DFT results

aqueous [Zr(C6H5O3)(OH)3(H2O)] complex, distorted octahedral, singlet, ligand bound by 1 carbonyl O and 1 phenolic O; ligand, in any protonation state: maltolate / ωB97M-V/SMD//B3LYP-D4 with no outer waters / bond order (Wiberg) between Zr and the ligand phenolic O 0.53 / Wiberg bond order from Zr to the ligand's carbonyl O 0.36 / smallest WBI between Zr and coordinated OH⁻ 0.81 / maximum Zr–OH Wiberg bond index 0.85 / Wiberg bond index (WBI) of the Zr–water bond 0.25